DFT results

## tetragonal ordered Hg₀.₇₅Zn₀.₂₅Te (space group #115), (001) biaxial strain, ε = +2.4%
Stillinger-Weber (force field) results
lowest optical phonon at the zone centre (negative if imaginary): 34.79 cm⁻¹

## tetragonal ordered GeSe₀.₅Te₀.₅ (space group #123)
DFT-LDA results
lowest optical phonon at the zone centre (negative if imaginary): -110.2 cm⁻¹

## monoclinic Hf₂TiVO₈ (space group #6)
PET-OMat-S (machine-learned potential) results
lowest optical phonon at the zone centre (negative if imaginary): 21.77 cm⁻¹

## CuAu-I ordered In₀.₅Ga₀.₅As (space group #115)
PET-OMAD-S (machine-learned potential) results
lowest optical phonon at the zone centre (negative if imaginary): 53.43 cm⁻¹

## Si-III, at p = 4.5 GPa
EDIP (force field) results
lowest optical phonon at the zone centre (negative if imaginary): 83.05 cm⁻¹

## trigonal GaAl₂PAs₂ (space group #156)
GGA-PBEsol results
lowest optical phonon at the zone centre (negative if imaginary): 60.15 cm⁻¹
mean electronic relative permittivity: 10.29
long-wavelength refractive index (mean over directions): 3.208

## tetragonal NaLaVO₄ (space group #107)
PET-OMat-S (machine-learned potential) results
lowest optical phonon at the zone centre (negative if imaginary): 79.97 cm⁻¹

## tetragonal Li₄CaSe₂I₂ (space group #123)
GGA-PBEsol results
lowest optical phonon at the zone centre (negative if imaginary): 33.74 cm⁻¹
mean electronic relative permittivity: 4.210
long-wavelength refractive index (mean over directions): 2.052
birefringence (extraordinary less ordinary index): 0.046

## tetragonal AgInTe₂ (space group #122)
GGA-PBE results
lowest optical phonon at the zone centre (negative if imaginary): 31.04 cm⁻¹

## rhombohedral ordered In₀.₂₅Ga₀.₇₅Sb (space group #160)
r²SCAN results
lowest optical phonon at the zone centre (negative if imaginary): 32.09 cm⁻¹

## CsCl-type RuSi (space group #221), uniaxial [001] strain of -4.5%, laterally clamped
PET-MAD-S 1.6 (machine-learned potential) results
lowest optical phonon at the zone centre (negative if imaginary): 284.4 cm⁻¹

## orthorhombic ZrAl₂ (space group #70)
GGA-PBEsol results
lowest optical phonon at the zone centre (negative if imaginary): -79.88 cm⁻¹

## monoclinic Mg₂CdZnSe₄ (space group #6), uniaxial [100] strain of +2%, laterally clamped
PET-MAD-S 1.6 (machine-learned potential) results
lowest optical phonon at the zone centre (negative if imaginary): 48.00 cm⁻¹

## zinc blende AlP (space group #216), (110) biaxial strain, ε = +1.2%
GGA-PBE results
lowest optical phonon at the zone centre (negative if imaginary): 415.3 cm⁻¹

## HfNb5N6 (space group R32)
PET-MAD-S 1.6 (machine-learned potential) results
lowest optical phonon at the zone centre (negative if imaginary): 162.5 cm⁻¹

## trigonal ordered Ge₀.₈₇₅Sn₀.₁₂₅ (space group #156), (0001) biaxial strain, ε = +3%
GFN1-xTB (tight binding) results
lowest optical phonon at the zone centre (negative if imaginary): 34.24 cm⁻¹

## rhombohedral In₄BP₃Sb₂ (space group #160)
PET-OMat-S (machine-learned potential) results
lowest optical phonon at the zone centre (negative if imaginary): 23.68 cm⁻¹

## Pb2ZrRuO6 (space group I4mm)
SevenNet-l3i5 (machine-learned potential) results
lowest optical phonon at the zone centre (negative if imaginary): -123.5 cm⁻¹

## tetragonal Bi₂PbSnO₆ (space group #123)
SevenNet-l3i5 (machine-learned potential) results
lowest optical phonon at the zone centre (negative if imaginary): -280.2 cm⁻¹

## orthorhombic HGaO₂ (space group #31), constrained to the HInO₂ lattice
GGA-PBEsol results
lowest optical phonon at the zone centre (negative if imaginary): 104.9 cm⁻¹
mean electronic relative permittivity: 4.549
long-wavelength refractive index (mean over directions): 2.133
measured: unstrained HGaO2 (orthorhombic, Pnma): refractive index = 1.84 (single value)

## rhombohedral ordered GaTe₀.₅Se₀.₅ (space group #160), (0001) biaxial strain, ε = -1.2%
r²SCAN+D3(BJ) results
lowest optical phonon at the zone centre (negative if imaginary): 52.38 cm⁻¹

## trigonal ordered ZnSe₀.₅Te₀.₅ (space group #156)
DFT-LDA results
lowest optical phonon at the zone centre (negative if imaginary): 43.69 cm⁻¹

## Fe3MnPt3Ni (space group P2/m)
MACE-MPA-0 (machine-learned potential) results
lowest optical phonon at the zone centre (negative if imaginary): 42.93 cm⁻¹

## tetragonal V₂ZrSi₂ (space group #139)
MACE-MPA-0 (machine-learned potential) results
lowest optical phonon at the zone centre (negative if imaginary): 116.0 cm⁻¹

## rutile HfO₂ (space group #136)
DFT-LDA results
lowest optical phonon at the zone centre (negative if imaginary): 97.72 cm⁻¹

## tetragonal LuRu₂Si₂ (space group #139), constrained to the LaRu₂Si₂ lattice
SevenNet-0 (machine-learned potential) results
lowest optical phonon at the zone centre (negative if imaginary): -40.77 cm⁻¹

## tetragonal NaMgAs (space group #129), (001) biaxial strain, ε = -1.2%
SevenNet-0+D3(BJ) (machine-learned potential) results
lowest optical phonon at the zone centre (negative if imaginary): 99.69 cm⁻¹

## PbTi3O8 (space group Cmmm)
GGA-PBEsol results
lowest optical phonon at the zone centre (negative if imaginary): -61.61 cm⁻¹

## hexagonal Hg₃PAs (space group #187)
SevenNet-l3i5 (machine-learned potential) results
lowest optical phonon at the zone centre (negative if imaginary): -30.71 cm⁻¹

## cubic ordered Al₀.₂₅In₀.₇₅ (space group #221)
MACE-MPA-0 (machine-learned potential) results
lowest optical phonon at the zone centre (negative if imaginary): 56.42 cm⁻¹

## RuNiAl2 (space group P4/mmm), -0.8% uniaxial strain along [001]
PET-OMat-S (machine-learned potential) results
lowest optical phonon at the zone centre (negative if imaginary): 161.2 cm⁻¹

## CdHgSTe (space group P3m1), -1.5% biaxial strain in the (0001) plane
vdW-DF-C09 results
lowest optical phonon at the zone centre (negative if imaginary): 10.59 cm⁻¹